Computed values

Task: estimate the r²SCAN result for ErAsSe [Pnma].
Answer: absorption cross section per particle volume (C_abs/V) for a small sphere immersed in water, 400 to 700 nm 15 μm²/μm³ and absorption cross section per particle volume (C_abs/V) for a small sphere immersed in water, 700 to 1350 nm 3.2 μm²/μm³

Task: estimate the r²SCAN+rVV10 result for Ba6PdAs2N [P21/c].
Answer: formation energy -0.93 eV per atom

Q: What does r²SCAN+rVV10 give for palladium ditelluride (PdTe2) [Cmc21]?
A: The elastic stiffness C44 is 5.7 GPa, the elastic stiffness C55 is 5.9 GPa and the elastic stiffness C66 is 26.1 GPa.

Task: estimate the r²SCAN result for Nb4GeC2N [P-6m2].
Answer: CIE 1976 lightness 77, a* value 0.00, b* 2 and C* value in CIELAB color space 2

Q: What does r²SCAN give for YIrSi2 [Cmcm]?
A: The mean Bader atomic volume of yttrium is 15.1 Å³, the mean Bader atomic volume of iridium is 25.9 Å³ and the mean Bader atomic volume of silicon is 15.3 Å³.

Task: estimate the r²SCAN+rVV10 result for La2BrCl5 [Pm].
Answer: distance between the nearest lanthanum and chlorine atoms 2.92 Å and distance between the nearest lanthanum and bromine atoms 3.08 Å

Task: estimate the r²SCAN result for BiOF [P21/c].
Answer: conduction-band effective mass 0.84 m₀

Task: estimate the r²SCAN+rVV10 result for C20H14Br2O2 [P-1].
Answer: distance between the nearest carbon and hydrogen atoms 1.08 Å, closest C–C contact distance 1.34 Å, distance between the nearest carbon and oxygen atoms 1.36 Å and distance between the nearest carbon and bromine atoms 1.90 Å